Calculated properties

According to DFT-PBE, RuFe₅Pt₂ in Cmmm has a d_max from Pt to its first coordination shell of 2.697 angstrom.